Calculated properties

Calculations on HfN [P63/mmc] (+1% biaxial strain in the (0001) plane, other dimensions held) with DFT (PBEsol) (remark: doubtful) yield an avg. Fermi velocity v$_F$ of 4.808 10⁵ m/s.

With DFT (PBE), we obtain for IrPt$_2$ [Immm] (+3% equibiaxial strain in (001)) an avg. Fermi velocity v$_F$ of 3.374 10⁵ m/s, a ΔE vs. the undeformed cell of 35.72 meV atom⁻¹ and a ⟨σ$_∥$⟩ (tension positive) of 12.58 GPa.